At the r²SCAN+rVV10 level, the (0001) face of Ag2ZrBr6 in R-3 shows an E_vac − E_VBM (semilocal DFT) of 6.66 eV and a depth of the conduction band minimum below the vacuum level in semilocal DFT of 4.61 eV.

At the vdW-DF3-opt2 level, Th3N2S2F2 in I-4m2 shows a heat of formation of -2.70 eV atom⁻¹.

According to r²SCAN, Au3P2 in R-3m has a volume of 19.6 Å^3/atom.

At the r²SCAN+rVV10 level, Cs2TeSe3 in Pnma shows a net magnetic moment μ of 0.00 μB per atom.

According to HSE06+D3, Hg4Se3S5O28 in P1 has a calculated band gap E_g of 3.94 eV.

At the r²SCAN level, Ca2V2O7 in C2/m shows a volume of 14.7 Å^3/atom.

At the r²SCAN, with faces that a learned potential relaxed and DFT didn't level, YSF in P-3m1 shows a 5 nm particle formation energy from slabs optimized with a machine learning potential rather than DFT of -3.162 eV atom⁻¹.

According to r²SCAN+rVV10, WSiO5 in Cc has a heat of formation of -2.60 eV atom⁻¹.

At the r²SCAN level, Ti2CuCd in P4mm shows a DOS at E_F of 0.337 per eV per atom.

According to r²SCAN, CaSm2Pd2 in C2/m has a volume of 26.6 Å^3/atom.

According to PBE, Os2P in Fm-3m has a calculated band gap E_g of 0.00 eV.

According to PBE, NaCl-type CeO has a heat of formation of -2.85 eV atom⁻¹.

According to VASP (PBE, initial state), the dimerized surface of H2N–Si–Si–H units strained by −1% has a shift of the nitrogen 1s core level of 0.06 eV, a shift in 2p binding energy of the Si atom on the left of 0.38 eV and a right-atom Si 2p core level shift of 0.03 eV.

According to r²SCAN, β-Cd3TeO6 has a net magnetic moment μ of 0.00 μB per atom.

At the r²SCAN level, the (100) surface of ScF3 in Pm-3m (another cut) (remark: may be polar) shows a surface energy per unit area of 2.08 J/m².

According to r²SCAN, IrGa2 in Fm-3m has a mass per unit volume of 10.85 g cm⁻³, an energy relative to the most stable decomposition products of 71 meV per atom, an energy of cohesion of 4.70 eV atom⁻¹ and a DOS at E_F of 0.41 per eV per atom.